First-principles data

Formula, Space group, System, Functional, Remark, Result
"InSe, doped with 10^16.65 cm⁻³ Mg, grown at 600 °C with anion share 0.8", -, -, VASP (PBEsol with hybrid band edges), "in holes, at the solubility limit", log10 of the doping limit per cm³ 1.120
"Si, doped with 10^19.9 cm⁻³ Ga, grown at 960 °C with 10^−3.5 bar of hydrogen, annealed at 400 °C", -, -, our DFT code (r2SCAN), -, log10 of the holes per cm³ 19.90; log10 of the solubility per cm³ 20.19; supersaturation -0.139 eV
RhTh2, "I4/mcm, tetragonal", -, r²SCAN, -, density 12.21 g/cm³; cohesive energy 6.37 eV/atom; states at Fermi level 0.998 per eV per atom
"GaSb, doped with 10^20.03 cm⁻³ Zn, grown at 675 °C with anion share 0.85 and 10^−3 bar of hydrogen, annealed at 400 °C", -, -, our DFT code (r2SCAN), -, log10 of the holes per cm³ 20.03; acceptor level 0.0106 eV; supersaturation -0.557 eV
TiCoCuSn, F-43m, -, r²SCAN, -, density 8.41 g/cm³; energy above competing phases 85 meV/atom; cohesive energy 4.34 eV/atom; states at Fermi level 0.00 per eV per atom
BNaO4Si, "I-4, tetragonal", -, DD-r2SCANH, -, excess of the least direct gap over the band gap by DD-r2SCANH 0.05 eV
lanthanum hexaboride, "Pm-3m, cubic", point defect H_i, GGA-PBEsol, -, binding energy of one added H atom -1.29 eV; volume that one added H atom takes up 2.9 Å³; change of the cell's net moment with one H atom added 0.00 μB
HfGaSb, I4/mmm, -, r²SCAN, -, shear modulus 41 GPa; Young's modulus 107 GPa